1. NbLiCs2S4 (space group P-1): r2SCAN+rVV10 rms displacement along one axis at 0 K (Cs) 0.052 Å, rms displacement along one axis at 0 K (Li) 0.096 Å, rms displacement along one axis at 0 K (Nb) 0.042 Å, rms displacement along one axis at 0 K (S) 0.064 Å
2. ZnWN2 (space group P63mc): DFT (r2SCAN) rms displacement along one axis at 0 K (Zn) 0.042 Å, rms displacement along one axis at 0 K (W) 0.023 Å, rms displacement along one axis at 0 K (N) 0.047 Å
3. sarcopside-type Ni3P2O8: r2SCAN+U rms displacement along one axis at 0 K (Ni) 0.040 Å, rms displacement along one axis at 0 K (P) 0.038 Å, rms displacement along one axis at 0 K (O) 0.054 Å
4. AlSe (space group P-6m2): r2SCAN+rVV10 rms displacement along one axis at 0 K (Al) 0.055 Å, rms displacement along one axis at 0 K (Se) 0.046 Å
5. Sr5TeSe4 (space group I4/m): r2SCAN+rVV10 rms displacement along one axis at 0 K (Sr) 0.044 Å, rms displacement along one axis at 0 K (Te) 0.039 Å, rms displacement along one axis at 0 K (Se) 0.045 Å
6. Nb5N6 (space group P63/mcm): DFT (r2SCAN) rms displacement along one axis at 0 K (Nb) 0.031 Å, rms displacement along one axis at 0 K (N) 0.049 Å
7. AlZr3C (space group Cmcm): DFT (r2SCAN) rms displacement along one axis at 0 K (Zr) 0.035 Å, rms displacement along one axis at 0 K (Al) 0.052 Å, rms displacement along one axis at 0 K (C) 0.055 Å
8. RhSn (space group P213): DFT (r2SCAN) rms displacement along one axis at 0 K (Rh) 0.037 Å, rms displacement along one axis at 0 K (Sn) 0.034 Å
9. CuGaTeSe (space group I212121): r2SCAN+rVV10 rms displacement along one axis at 0 K (Cu) 0.052 Å, rms displacement along one axis at 0 K (Ga) 0.045 Å, rms displacement along one axis at 0 K (Te) 0.038 Å, rms displacement along one axis at 0 K (Se) 0.042 Å
10. Mo3V (space group Fm-3m): DFT (r2SCAN) rms displacement along one axis at 0 K (V) 0.038 Å, rms displacement along one axis at 0 K (Mo) 0.031 Å
11. MnSr5S6 (space group C2/m): r2SCAN+rVV10 rms displacement along one axis at 0 K (Sr) 0.042 Å, rms displacement along one axis at 0 K (Mn) 0.067 Å, rms displacement along one axis at 0 K (S) 0.055 Å
12. Tb6OsI10 (space group P-1): r2SCAN+rVV10 rms displacement along one axis at 0 K (Tb) 0.037 Å, rms displacement along one axis at 0 K (Os) 0.030 Å, rms displacement along one axis at 0 K (I) 0.046 Å